HSE06 predicts that YMg2Cu9 [P63/mmc, hexagonal] (DFT-r2SCAN optimised crystal structure) has a product ρλ of resistivity and mean free path (constant mean free path, along a) of 18.0 ×10⁻¹⁶ Ω m², a product ρλ of resistivity and mean free path (constant mean free path, along c) of 9.06 ×10⁻¹⁶ Ω m² and a product ρλ of resistivity and mean free path (constant mean free path, from the conductivity's mean over directions) of 13.6 ×10⁻¹⁶ Ω m².

HSE06 gives Ta2NiSe7 [C2/m, monoclinic] (r²SCAN meta-GGA geometry, axes labelled c, a, b from longest to shortest) (remark: without dispersion, so weakly bound layers or chains may lie too far apart; its Fermi surface is small, so slight doping could change this greatly) a product ρλ of resistivity and mean free path (constant mean free path, from the conductivity's mean over directions) of 215 ×10⁻¹⁶ Ω m².

r²SCAN with spin–orbit coupling gives Lu2Ni2In [Cmmm, orthorhombic] (with lattice parameters ordered a < b) (remark: not checked against measurements) a product ρλ of resistivity and mean free path (constant mean free path, along a) of 9.81 ×10⁻¹⁶ Ω m², a product ρλ of resistivity and mean free path (constant mean free path, along b) of 29.7 ×10⁻¹⁶ Ω m², a product ρλ of resistivity and mean free path (constant mean free path, along c) of 11.5 ×10⁻¹⁶ Ω m² and a product ρλ of resistivity and mean free path (constant mean free path, averaged over directions) of 13.5 ×10⁻¹⁶ Ω m².

LAK predicts that CaNiIn4 [Cmcm] (remark: not checked against measurements) has a product ρλ of resistivity and mean free path (constant mean free path, along a) of 12.2 ×10⁻¹⁶ Ω m², a product ρλ of resistivity and mean free path (constant mean free path, along b) of 23.8 ×10⁻¹⁶ Ω m², a product ρλ of resistivity and mean free path (constant mean free path, along c) of 16.8 ×10⁻¹⁶ Ω m² and a product ρλ of resistivity and mean free path (constant mean free path, averaged over directions) of 16.3 ×10⁻¹⁶ Ω m².